Simulation summary

SnGaCa₂ in Amm2 by DFT (PBEsol) → bulk resistivity at room temperature 40.8 μΩ cm
Co₂PtTi₃ in P4/mmm by DFT (r2SCAN) → net magnetization 0.28 μB/atom
AlB₃N₄ in P4̄m2, +1.5% uniaxial strain along [110] by DD-RSH-CAM → calculated minimum direct energy gap 5.585 eV
Al2CN2O2 in P63/mmc by DFT (PBEsol) → cell volume per atom 9.9 Å^3/atom
InRhMn₂ in F4̄3m, on the lattice of Mn2CoIn by hybrid DFT (HSE06) (remark: without LO-TO splitting) → highest optical phonon frequency at Γ 214 cm-1
WS in I4₁md by DFT (r2SCAN) → cell volume per atom 14.4 Å^3/atom
SnSi5C6 in P3m1, -2.4% biaxial strain in the (0001) plane, other dimensions held by GFN1-xTB (tight binding) → elastic strain energy 23.25 meV atom⁻¹, ⟨σ_∥⟩ (tension positive) -14.11 GPa
Cs2PtCl2Br2 in Pmm2, -2% biaxial strain in the (001) plane by DFT (PBEsol) → static dielectric constant κ 5.1
RbAsS₂ in Cc, +2% biaxial strain in the (010) plane by DFT (r2SCAN) (remark: without LO-TO splitting) → highest optical phonon frequency at Γ 436 cm-1
Al₃GaLa in I4mm by DFT (r2SCAN) → bulk resistivity at room temperature 21.2 μΩ cm
NiFeHf₄ in P4/mmm, on the lattice of Ti4FeNi by DFT (r2SCAN) → mean distance to the closest neighbouring atom 2.566 Å, mean Hf-site bond distance (CN = 14) 2.838 Å
Mo₂ZrN in P4/nmm by hybrid DFT (HSE06) (remark: doubtful: it includes the strain energy of another functional's geometry) → E_f -0.90 eV per atom
Pd₂B in Pnnm, -3.6% biaxial strain in the (100) plane by PET-MAD-S 1.6 (machine-learned potential) → min. optical phonon freq. at Γ (imag. as negative) 79.89 cm-1
Hf₂S₄BrCl₃ in P1 by DFT (LDA) → directionally averaged hole effective mass (harmonic mean) 2.113 m_0
ordered Mg₀.₅Zn₀.₅Te in Pmc2₁, +2.4% biaxial strain in the (100) plane, other dimensions held by r2SCAN+D3(BJ)-ATM → ε_∞ (isotropic average) 6.180, isotropically averaged refractive index n(λ → ∞) 2.486
AgNa₂As in Cmcm by hybrid DFT (HSE06) → calculated minimum direct energy gap 1.187 eV
NiCu2 in I4/mmm, on the lattice of NiAu2 by hybrid DFT (HSE06) (remark: without LO-TO splitting) → highest optical phonon frequency at Γ 141 cm-1
HgNa₂Cs₂Sb₂ in R3̄m by DFT (PBEsol) → directionally averaged hole effective mass (harmonic mean) 1.079 m_0, C11 19.19 GPa, C12 6.29 GPa, C13 7.95 GPa, C33 29.67 GPa
SnSi7 in P3m1, -0.8% uniaxial strain along [1-100] by GFN1-xTB (tight binding) → electronic density of states near the Fermi level (within about 0.2 eV) 0.107 states/eV per atom, elastic strain energy 0.509 meV atom⁻¹, tension-positive uniaxial stress -0.776 GPa
PbHfSe₃Te in P3m1 by DFT (LDA) → cell volume per atom 25.8 Å^3/atom
InFBrI in R3m by rVV10 → effective mass of electrons 0.10 m_0
Hg₃CaF₈ in Pm3̄m by DFT (PBEsol) → effective mass of electrons 0.38 m_0
Mg₂Cd₂SeS₃ in C2 by DFT (PBEsol) → B_0 57 GPa
CdSb₂PbO₆ in R3 by DFT (r2SCAN) (remark: without LO-TO splitting) → highest optical phonon frequency at Γ 676 cm-1